Relaxed structures from a DFT study of Ru on Pt's site at the 1/2⟨110⟩ 60° dislocation in Pt (Fm-3m)

They can include metastable forms and reference structures, such as a clean host or a free molecule. Learned potentials proposed many of the starting structures, and made any amorphous part.

The defect in the dipole's cell (Pt629Ru), relaxed in PBEsol with the first 417 atoms held:
630
Lattice="42.2779 0 -0.6929 1.1936 27.1104 0.6847 0 0 8.3149" pbc="T T T"
Pt 19.886 1.14 -0.294
Pt 40.86 10.074 -0.264
Pt 42.398 12.442 -0.335
Pt 14.929 1.365 -0.198
Pt 28.166 5.28 -0.194
Pt 23.306 5.441 -0.23
Pt 25.012 7.633 -0.173
Pt 39.349 7.726 -0.17
Pt 36.134 9.88 -0.16
Pt 41.211 3.319 -0.053
Pt 37.839 5.403 -0.083
Pt 29.799 7.508 -0.136
Pt 34.577 7.553 -0.115
Pt 31.403 9.778 -0.118
Pt 26.667 9.852 -0.117
Pt 23.578 12.271 -0.046
Pt 20.491 14.74 0.061
Pt 22.11 16.962 0.119
Pt 6.497 8.136 0.16
Pt 19.104 19.406 0.208
Pt 20.867 21.591 0.25
Pt 3.283 10.302 0.276
Pt 22.611 23.738 0.27
Pt 1.832 7.935 0.397
Pt 19.376 26.111 0.375
Pt 3.902 3.552 0.641
Pt 0.425 5.613 0.55
Pt 2.385 1.282 0.67
Pt 5.384 5.79 0.67
Pt 7.409 1.505 0.841
Pt 22.359 1.022 1.047
Pt 17.409 1.259 1.143
Pt 24.053 3.176 1.091
Pt 12.444 1.446 1.191
Pt 19.124 3.394 1.151
Pt 9.064 3.68 1.159
Pt 30.59 5.237 1.244
Pt 25.738 5.352 1.16
Pt 20.866 5.542 1.173
Pt 15.929 5.752 1.247
Pt 27.405 7.556 1.227
Pt 22.625 7.728 1.214
Pt 41.734 7.829 1.162
Pt 38.498 9.97 1.181
Pt 14.135 3.605 1.255
Pt 35.419 5.313 1.308
Pt 40.266 5.507 1.277
Pt 10.762 5.854 1.346
Pt 32.19 7.507 1.269
Pt 36.963 7.631 1.253
Pt 17.899 7.949 1.26
Pt 13.284 8.148 1.343
Pt 29.034 9.793 1.27
Pt 33.769 9.811 1.255
Pt 24.306 9.941 1.27
Pt 19.616 10.17 1.302
Pt 25.925 12.167 1.324
Pt 42.171 1.156 1.377
Pt 8.763 8.133 1.436
Pt 14.958 10.408 1.369
Pt 21.236 12.392 1.36
Pt 16.558 12.638 1.411
Pt 22.828 14.614 1.423
Pt 2.049 26.11 1.411
Pt 7.009 26.345 1.436
Pt 10.299 10.499 1.458
Pt 11.866 12.784 1.473
Pt 18.149 14.861 1.467
Pt 13.451 15.044 1.499
Pt 8.742 15.061 1.545
Pt 19.773 17.083 1.526
Pt 15.062 17.283 1.539
Pt 10.327 17.362 1.539
Pt 7.154 19.589 1.536
Pt 3.893 21.74 1.505
Pt 8.726 21.892 1.52
Pt 5.439 24.047 1.453
Pt 5.625 10.413 1.583
Pt 7.17 12.741 1.56
Pt 4.032 14.919 1.631
Pt 5.595 17.263 1.58
Pt 21.477 19.298 1.577
Pt 2.381 19.417 1.591
Pt 16.719 19.502 1.596
Pt 11.931 19.631 1.558
Pt 13.566 21.857 1.617
Pt 10.327 24.161 1.561
Pt 4.186 8.041 1.68
Pt 0.937 10.184 1.742
Pt 2.468 12.557 1.679
Pt 18.426 21.693 1.653
Pt 20.14 23.853 1.695
Pt 15.229 24.049 1.711
Pt 21.849 25.993 1.715
Pt 11.971 26.372 1.709
Pt 16.908 26.219 1.792
Pt 2.878 5.714 1.933
Pt 1.406 3.435 2.005
Pt 4.893 1.414 2.082
Pt 6.46 3.672 2.175
Pt 42.398 12.442 2.437
Pt 19.886 1.14 2.478
Pt 9.943 1.492 2.474
Pt 21.594 3.28 2.498
Pt 23.306 5.441 2.541
Pt 40.859 10.074 2.507
Pt 14.929 1.365 2.573
Pt 16.637 3.508 2.587
Pt 28.166 5.28 2.577
Pt 18.411 5.65 2.59
Pt 8.079 5.824 2.644
Pt 29.799 7.508 2.636
Pt 25.012 7.633 2.599
Pt 39.349 7.726 2.602
Pt 20.252 7.835 2.617
Pt 36.134 9.88 2.612
Pt 41.211 3.319 2.719
Pt 11.615 3.668 2.662
Pt 37.839 5.403 2.688
Pt 13.394 5.828 2.683
Pt 34.577 7.553 2.657
Pt 15.576 8.061 2.684
Pt 31.403 9.778 2.654
Pt 26.667 9.852 2.654
Pt 21.955 10.049 2.667
Pt 17.285 10.295 2.717
Pt 23.578 12.271 2.726
Pt 11.017 8.177 2.773
Pt 12.629 10.482 2.798
Pt 18.898 12.518 2.77
Pt 14.214 12.732 2.826
Pt 20.491 14.74 2.833
Pt 2.986 23.939 2.84
Pt 4.534 26.236 2.789
Pt 6.497 8.136 2.932
Pt 7.97 10.47 2.898
Pt 9.519 12.784 2.899
Pt 15.803 14.967 2.87
Pt 11.096 15.078 2.904
Pt 22.11 16.962 2.891
Pt 17.423 17.193 2.923
Pt 7.96 17.331 2.938
Pt 12.695 17.344 2.923
Pt 4.767 19.512 2.939
Pt 9.541 19.634 2.925
Pt 6.312 21.83 2.886
Pt 11.142 21.902 2.95
Pt 7.883 24.131 2.87
Pt 9.486 26.403 2.935
Pt 3.283 10.302 3.048
Pt 4.817 12.664 3.001
Pt 6.387 15.004 2.968
Pt 3.231 17.173 3.01
Pt 19.104 19.406 2.98
Pt 14.325 19.58 2.967
Pt 20.867 21.591 3.021
Pt 15.994 21.783 3.035
Pt 22.611 23.738 3.042
Pt 12.779 24.121 3.044
Pt 1.679 14.814 3.077
Pt 17.681 23.958 3.103
Pt 19.376 26.111 3.147
Pt 1.832 7.935 3.169
Pt 14.443 26.308 3.173
Pt 0.425 5.613 3.322
Pt 2.385 1.282 3.441
Pt 3.902 3.552 3.412
Pt 5.385 5.79 3.442
Pt 7.409 1.505 3.613
Pt 22.359 1.022 3.818
Pt 17.409 1.259 3.915
Pt 24.053 3.176 3.863
Pt 19.124 3.394 3.923
Pt 9.064 3.68 3.931
Pt 25.738 5.352 3.931
Pt 20.866 5.543 3.944
Pt 41.734 7.829 3.933
Pt 12.444 1.446 3.963
Pt 14.135 3.605 4.027
Pt 30.59 5.237 4.016
Pt 40.266 5.507 4.048
Pt 15.929 5.752 4.018
Pt 32.19 7.507 4.04
Pt 27.405 7.556 3.998
Pt 36.963 7.631 4.025
Pt 22.625 7.728 3.986
Pt 17.9 7.949 4.032
Pt 29.034 9.793 4.042
Pt 33.769 9.811 4.026
Pt 24.306 9.941 4.042
Pt 38.498 9.97 3.953
Pt 42.171 1.156 4.149
Pt 35.419 5.313 4.079
Pt 10.763 5.854 4.118
Pt 13.284 8.148 4.114
Pt 19.616 10.17 4.074
Pt 14.958 10.408 4.14
Pt 25.925 12.167 4.095
Pt 21.236 12.392 4.132
Pt 8.763 8.133 4.208
Pt 10.299 10.499 4.23
Pt 16.558 12.638 4.183
Pt 11.866 12.784 4.245
Pt 22.828 14.614 4.195
Pt 18.149 14.861 4.239
Pt 5.439 24.047 4.225
Pt 2.049 26.11 4.182
Pt 7.009 26.345 4.208
Pt 7.17 12.741 4.331
Pt 13.451 15.044 4.271
Pt 8.742 15.061 4.316
Pt 19.773 17.083 4.298
Pt 15.062 17.283 4.311
Pt 10.327 17.362 4.311
Pt 21.477 19.298 4.349
Pt 7.153 19.589 4.308
Pt 11.931 19.631 4.33
Pt 3.893 21.74 4.277
Pt 8.726 21.892 4.292
Pt 10.327 24.161 4.332
Pt 5.625 10.413 4.355
Pt 2.468 12.557 4.45
Pt 4.032 14.919 4.403
Pt 5.595 17.263 4.352
Pt 2.381 19.417 4.362
Pt 16.719 19.502 4.367
Pt 18.426 21.693 4.425
Pt 13.566 21.857 4.389
Pt 4.186 8.041 4.452
Pt 0.937 10.184 4.514
Pt 20.14 23.853 4.467
Pt 15.229 24.049 4.482
Pt 21.849 25.992 4.487
Pt 11.971 26.372 4.48
Pt 16.908 26.219 4.564
Pt 2.878 5.714 4.705
Pt 1.406 3.435 4.777
Pt 4.894 1.414 4.854
Pt 6.46 3.672 4.947
Pt 19.886 1.14 5.25
Pt 9.943 1.492 5.246
Pt 42.398 12.442 5.208
Pt 14.929 1.365 5.345
Pt 21.594 3.28 5.27
Pt 28.166 5.28 5.349
Pt 23.306 5.441 5.313
Pt 40.859 10.074 5.279
Pt 16.638 3.508 5.359
Pt 11.615 3.668 5.433
Pt 18.412 5.65 5.362
Pt 8.079 5.824 5.416
Pt 29.799 7.508 5.408
Pt 25.012 7.633 5.37
Pt 34.577 7.553 5.428
Pt 39.349 7.726 5.373
Pt 20.252 7.835 5.389
Pt 31.403 9.778 5.425
Pt 26.667 9.852 5.426
Pt 36.134 9.88 5.384
Pt 21.955 10.049 5.439
Pt 41.211 3.319 5.491
Pt 37.839 5.403 5.46
Pt 13.394 5.828 5.455
Pt 15.576 8.061 5.456
Pt 11.017 8.177 5.545
Pt 17.285 10.295 5.489
Pt 23.578 12.271 5.498
Pt 18.898 12.518 5.542
Pt 12.629 10.482 5.569
Pt 14.214 12.732 5.597
Pt 20.491 14.74 5.604
Pt 15.803 14.967 5.641
Pt 2.986 23.939 5.612
Pt 7.883 24.131 5.642
Pt 4.534 26.236 5.56
Pt 6.497 8.136 5.703
Pt 7.97 10.47 5.67
Pt 9.519 12.784 5.67
Pt 6.387 15.004 5.739
Pt 11.096 15.078 5.675
Pt 22.11 16.962 5.663
Pt 17.423 17.193 5.695
Pt 7.96 17.331 5.71
Pt 12.695 17.344 5.695
Pt 4.767 19.512 5.711
Pt 9.541 19.634 5.697
Pt 14.325 19.58 5.739
Pt 6.312 21.83 5.658
Pt 11.142 21.902 5.722
Pt 9.486 26.403 5.706
Pt 3.283 10.302 5.819
Pt 4.817 12.664 5.772
Pt 1.679 14.814 5.848
Pt 3.231 17.173 5.782
Pt 19.104 19.406 5.751
Pt 20.867 21.591 5.793
Pt 15.994 21.783 5.807
Pt 22.61 23.738 5.813
Pt 12.779 24.121 5.815
Pt 1.832 7.935 5.94
Pt 17.68 23.958 5.875
Pt 19.376 26.111 5.919
Pt 14.443 26.308 5.944
Pt 0.425 5.613 6.093
Pt 2.385 1.282 6.213
Pt 3.902 3.552 6.184
Pt 5.385 5.79 6.213
Pt 7.409 1.505 6.384
Pt 22.359 1.022 6.59
Pt 24.053 3.176 6.634
Pt 17.409 1.259 6.687
Pt 12.444 1.446 6.735
Pt 19.124 3.394 6.695
Pt 9.064 3.68 6.702
Pt 25.738 5.352 6.703
Pt 20.866 5.543 6.716
Pt 41.734 7.829 6.705
Pt 38.498 9.97 6.725
Pt 14.135 3.605 6.798
Pt 30.59 5.237 6.788
Pt 40.266 5.507 6.82
Pt 15.929 5.752 6.79
Pt 32.19 7.507 6.812
Pt 27.405 7.556 6.77
Pt 36.963 7.631 6.797
Pt 22.625 7.728 6.758
Pt 17.9 7.949 6.803
Pt 29.034 9.793 6.814
Pt 33.769 9.811 6.798
Pt 24.306 9.941 6.814
Pt 19.616 10.17 6.846
Pt 42.171 1.156 6.921
Pt 35.419 5.313 6.851
Pt 10.762 5.854 6.889
Pt 13.284 8.148 6.886
Pt 14.958 10.408 6.912
Pt 25.925 12.167 6.867
Pt 21.236 12.392 6.904
Pt 8.763 8.133 6.98
Pt 10.299 10.499 7.002
Pt 16.558 12.638 6.954
Pt 11.866 12.784 7.017
Pt 22.828 14.614 6.966
Pt 18.149 14.861 7.011
Pt 13.451 15.044 7.042
Pt 3.893 21.74 7.048
Pt 5.439 24.047 6.996
Pt 2.049 26.11 6.954
Pt 7.009 26.345 6.979
Pt 5.625 10.413 7.126
Pt 7.17 12.741 7.103
Pt 8.742 15.061 7.088
Pt 19.773 17.083 7.07
Pt 5.595 17.263 7.123
Pt 15.062 17.283 7.083
Pt 10.327 17.362 7.083
Pt 21.477 19.298 7.12
Pt 2.381 19.417 7.134
Pt 16.719 19.502 7.139
Pt 7.153 19.589 7.08
Pt 11.931 19.631 7.101
Pt 8.726 21.892 7.063
Pt 10.327 24.161 7.104
Pt 4.186 8.041 7.224
Pt 2.468 12.557 7.222
Pt 4.032 14.919 7.174
Pt 18.426 21.693 7.196
Pt 13.566 21.857 7.16
Pt 20.14 23.853 7.239
Pt 0.937 10.184 7.286
Pt 15.229 24.049 7.254
Pt 21.849 25.992 7.259
Pt 16.908 26.219 7.336
Pt 11.971 26.372 7.252
Pt 1.406 3.435 7.549
Pt 2.878 5.714 7.477
Pt 4.893 1.414 7.625
Pt 6.46 3.672 7.718
Pt 9.943 1.492 8.018
Pt 21.594 3.28 8.042
Pt 16.637 3.508 8.131
Pt 18.411 5.65 8.134
Pt 11.615 3.668 8.205
Pt 8.079 5.824 8.187
Pt 13.393 5.828 8.227
Pt 20.252 7.835 8.16
Pt 15.576 8.061 8.227
Pt 21.955 10.049 8.211
Pt 11.017 8.177 8.317
Pt 17.285 10.295 8.261
Pt 12.629 10.482 8.341
Pt 18.898 12.518 8.314
Pt 4.533 26.236 8.332
Pt 7.97 10.47 8.442
Pt 14.214 12.732 8.369
Pt 9.519 12.784 8.442
Pt 15.803 14.967 8.413
Pt 11.096 15.078 8.447
Pt 6.312 21.83 8.429
Pt 2.986 23.939 8.384
Pt 7.883 24.131 8.414
Pt 4.817 12.664 8.544
Pt 6.387 15.004 8.511
Pt 17.423 17.193 8.467
Pt 7.96 17.331 8.482
Pt 12.695 17.344 8.467
Pt 4.767 19.512 8.483
Pt 9.541 19.634 8.468
Pt 14.325 19.58 8.511
Pt 11.142 21.902 8.493
Pt 9.485 26.403 8.478
Pt 1.679 14.814 8.62
Pt 3.231 17.173 8.554
Pt 15.994 21.783 8.578
Pt 17.68 23.958 8.647
Pt 12.779 24.121 8.587
Pt 14.443 26.308 8.716
Pt 24.827 0.911 -0.364
Pt 29.757 0.768 -0.308
Pt 26.502 3.083 -0.288
Pt 39.26 14.583 -0.252
Pt 31.399 2.988 -0.168
Pt 37.695 12.224 -0.208
Pt 36.103 16.738 -0.151
Pt 34.722 0.804 -0.06
Pt 33.006 5.252 -0.104
Pt 28.278 12.092 -0.077
Pt 32.987 12.085 -0.122
Pt 34.558 14.411 -0.132
Pt 39.681 1.022 0.011
Pt 36.297 3.095 -0.04
Pt 29.864 14.354 -0.047
Pt 25.169 14.496 0.012
Pt 31.433 16.653 -0.026
Pt 32.971 19.056 -0.005
Pt 26.769 16.726 0.059
Pt 28.441 18.986 0.095
Pt 31.034 21.28 0.105
Pt 23.829 19.185 0.166
Pt 25.809 21.381 0.183
Pt 27.604 23.522 0.184
Pt 32.679 23.452 0.222
Pt 29.292 25.682 0.242
Pt 24.327 25.872 0.282
Pt 36.185 21.364 0.48
Pt 34.3 25.669 0.479
Pt 37.775 23.574 0.704
Pt 39.331 25.843 0.734
Pt 42.791 23.819 0.779
Pt 41.289 21.528 0.855
Pt 27.292 0.819 1.025
Pt 39.897 19.208 1.025
Pt 28.947 3.02 1.138
Pt 40.049 12.328 1.117
Pt 41.608 14.701 1.065
Pt 32.232 0.758 1.197
Pt 35.34 12.14 1.226
Pt 36.909 14.478 1.199
Pt 38.449 16.831 1.157
Pt 33.848 3.015 1.299
Pt 30.634 12.062 1.291
Pt 32.212 14.365 1.298
Pt 33.758 16.688 1.305
Pt 35.246 19.012 1.295
Pt 37.202 0.902 1.389
Pt 38.749 3.201 1.351
Pt 27.515 14.402 1.37
Pt 29.1 16.652 1.404
Pt 30.71 18.957 1.441
Pt 24.441 16.839 1.479
Pt 26.152 19.074 1.519
Pt 28.351 21.304 1.527
Pt 33.591 21.312 1.534
Pt 23.319 21.483 1.604
Pt 30.126 23.462 1.554
Pt 25.099 23.622 1.612
Pt 26.809 25.761 1.634
Pt 0.87 17.071 1.686
Pt 31.786 25.648 1.69
Pt 35.224 23.508 1.862
Pt 36.83 25.732 2.045
Pt 41.836 25.979 2.122
Pt 38.811 21.429 2.19
Pt 40.309 23.695 2.168
Pt 42.272 19.318 2.336
Pt 24.828 0.911 2.408
Pt 29.753 0.777 2.463
Pt 26.503 3.083 2.484
Pt 39.26 14.583 2.52
Pt 40.794 16.959 2.457
Pt 37.556 19.089 2.533
Pt 31.399 2.99 2.604
Pt 32.987 12.084 2.65
Pt 37.695 12.222 2.565
Pt 34.558 14.404 2.64
Pt 36.102 16.729 2.625
Pt 34.726 0.807 2.712
Pt 36.298 3.096 2.731
Pt 33.006 5.252 2.667
Pt 28.279 12.092 2.695
Pt 29.864 14.353 2.724
Pt 31.431 16.641 2.746
Pt 39.687 1.027 2.782
Pt 25.169 14.497 2.784
Pt 26.769 16.727 2.831
Pt 32.97 19.007 2.784
Pt 28.442 18.986 2.867
Pt 23.829 19.185 2.938
Pt 30.979 21.279 2.885
Pt 1.463 21.637 2.913
Pt 25.808 21.382 2.956
Pt 27.611 23.52 2.959
Pt 32.672 23.469 3.016
Pt 29.301 25.68 3.018
Pt 24.328 25.873 3.054
Pt 34.31 25.674 3.248
Pt 36.268 21.376 3.27
Pt 37.815 23.591 3.475
Pt 39.35 25.854 3.506
Pt 41.298 21.529 3.627
Pt 42.796 23.82 3.552
Pt 27.292 0.821 3.797
Pt 41.608 14.702 3.836
Pt 39.897 19.213 3.799
Pt 28.949 3.02 3.913
Pt 40.048 12.329 3.889
Pt 38.448 16.835 3.93
Pt 32.239 0.763 3.966
Pt 35.34 12.139 4
Pt 36.909 14.478 3.97
Pt 33.851 3.018 4.071
Pt 38.752 3.203 4.123
Pt 30.634 12.062 4.062
Pt 27.515 14.403 4.142
Pt 32.212 14.362 4.072
Pt 33.761 16.684 4.081
Pt 35.25 19.026 4.054
Pt 37.212 0.909 4.161
Pt 29.1 16.653 4.177
Pt 30.708 18.96 4.214
Pt 24.441 16.839 4.25
Pt 26.152 19.074 4.29
Pt 28.396 21.308 4.306
Pt 33.698 21.334 4.345
Pt 30.152 23.46 4.34
Pt 23.327 21.485 4.378
Pt 25.104 23.623 4.384
Pt 26.812 25.763 4.405
Pt 0.87 17.071 4.458
Pt 31.799 25.652 4.467
Pt 35.273 23.537 4.618
Pt 36.851 25.747 4.818
Pt 40.312 23.695 4.943
Pt 41.838 25.979 4.896
Pt 38.808 21.43 4.97
Pt 42.272 19.318 5.108
Pt 29.76 0.769 5.234
Pt 24.827 0.911 5.179
Pt 40.795 16.96 5.227
Pt 26.503 3.084 5.256
Pt 37.695 12.224 5.337
Pt 39.26 14.584 5.291
Pt 37.548 19.101 5.31
Pt 31.401 2.989 5.375
Pt 33.006 5.252 5.439
Pt 32.987 12.084 5.422
Pt 34.559 14.411 5.411
Pt 36.103 16.743 5.397
Pt 34.733 0.812 5.485
Pt 36.301 3.099 5.503
Pt 28.278 12.092 5.467
Pt 29.865 14.354 5.495
Pt 31.433 16.648 5.516
Pt 39.686 1.025 5.555
Pt 25.17 14.496 5.555
Pt 26.769 16.727 5.603
Pt 28.44 18.987 5.637
Pt 32.972 19.036 5.556
Pt 23.83 19.185 5.709
Pt 31.143 21.283 5.664
Pt 25.83 21.384 5.724
Pt 1.463 21.637 5.687
Pt 27.617 23.524 5.728
Pt 32.726 23.464 5.797
Pt 29.3 25.682 5.787
Pt 24.328 25.872 5.825
Pt 36.209 21.385 6.044
Pt 34.319 25.686 6.02
Pt 37.794 23.583 6.252
Pt 42.792 23.819 6.324
Pt 39.339 25.848 6.281
Pt 41.289 21.529 6.4
Pt 27.292 0.822 6.568
Pt 41.608 14.701 6.608
Pt 39.895 19.21 6.57
Pt 32.238 0.762 6.741
Pt 28.95 3.018 6.682
Pt 40.049 12.328 6.661
Pt 36.908 14.483 6.742
Pt 38.45 16.835 6.699
Pt 33.851 3.017 6.843
Pt 30.634 12.063 6.834
Pt 35.34 12.143 6.771
Pt 32.212 14.366 6.843
Pt 35.238 19.048 6.838
Pt 37.207 0.907 6.933
Pt 38.752 3.203 6.896
Pt 27.515 14.403 6.914
Pt 29.101 16.653 6.948
Pt 33.761 16.691 6.851
Pt 24.441 16.839 7.022
Pt 30.7 18.962 6.98
Pt 26.152 19.074 7.062
Pt 28.381 21.306 7.071
Ru 33.643 21.317 7.093
Pt 23.327 21.484 7.147
Pt 30.134 23.459 7.096
Pt 0.87 17.072 7.229
Pt 25.102 23.622 7.154
Pt 31.79 25.653 7.235
Pt 26.808 25.763 7.176
Pt 35.203 23.498 7.396
Pt 36.822 25.73 7.59
Pt 38.793 21.425 7.739
Pt 40.299 23.691 7.715
Pt 41.832 25.977 7.667
Pt 42.272 19.318 7.879
Pt 40.795 16.959 7.999
Pt 37.549 19.089 8.08
Pt 1.46 21.637 8.457
